Compound  Symmetry  Method  Result
tetragonal Y₅Ru₄In  P4/mmm  r2SCAN  R(450 nm) 41 %; R(550 nm) 44 %; R(633 nm) 51 %; R(650 nm) 52 %
orthorhombic K₂Be₅As₄  Cmcm  r2SCAN shifted to the HSE06 gap  refractive index in the long-wavelength limit 2.92; high-frequency dielectric constant ε_∞ 8.54; RI at 589 nm 3.21; long-wavelength Δn 0.104; birefringence at 589 nm 0.142; energy at which direct absorption first reaches 1 per micrometre 2.87 eV
monoclinic Cu₃Ag  C2/m  r2SCAN  Bader partial charge averaged over Cu sites 0.04 e; Bader partial charge averaged over Ag sites -0.13 e
orthorhombic BaPd₅As₂  Immm  r2SCAN  zz component of the Ba electric-field-gradient tensor in its principal axis system 2.65 ×10²¹ V/m²; asymmetry parameter of the electric field gradient at Ba 0.44; magnitude of C_Q(Ba) 15.1 MHz; highest Ba NQR frequency 7.81 MHz; zz component of the As electric-field-gradient tensor in its principal axis system -12.6 ×10²¹ V/m²; asymmetry parameter of the electric field gradient at As 0.78
α-strontium metasilicate  -  GW (G0W0@r2SCAN)  computed energy band gap 7.85 eV
orthorhombic NaGd₂CuS₄  Cmcm  r2SCAN shifted to the HSE06 gap  refractive index in the long-wavelength limit 2.43; high-frequency dielectric constant ε_∞ 5.91; RI at 589 nm 2.62; long-wavelength Δn 0.127; birefringence at 589 nm 0.156; energy at which direct absorption first reaches 1 per micrometre 2.30 eV
orthorhombic Dy₄GaSbS₉  Aea2  r2SCAN  number of 5d electrons per dysprosium atom in filled states 1.8; number of 4s electrons per gallium atom in filled states 0.9; Ga 4s-band center vs. VBM (occupied states) -7.53 eV; number of 4p electrons per gallium atom in filled states 1.7; number of 5s electrons per antimony atom in filled states 1.8; Sb 5s-band center vs. VBM (occupied states) -7.96 eV
tetragonal La₂Ni₄AlGe₃  P-4m2  r2SCAN  ε_2^inter(3 eV) 11; ε_2^inter(5 eV) 8.7
monoclinic Ga₃Sn₄  C2/m  r2SCAN  mean Bader atomic volume of gallium 20.2 Å^3; mean Bader atomic volume of tin 27.1 Å^3
tetragonal ScCo₂P₂  I4/mmm  r2SCAN  largest spin magnetic moment in an atom-centered sphere 0.75 μ_B
tetragonal CdIn₂SnBr₆  P4mm  r2SCAN+rVV10  Cd–Br nearest-neighbor distance 2.60 Å; Sn–Br nearest-neighbor distance 2.74 Å; In–Br nearest-neighbor distance 3.33 Å
orthorhombic Eu₃Bi₄S₉  Pnma  r2SCAN+rVV10  Eu 5d partial density of states at the Fermi level per eV per Eu atom 0.025; Eu 4f partial density of states at the Fermi level per eV per Eu atom 3.10; Bi 6s partial density of states at the Fermi level per eV per Bi atom 0.002; Bi 6p partial density of states at the Fermi level per eV per Bi atom 0.045; S 3p partial density of states at the Fermi level per eV per S atom 0.020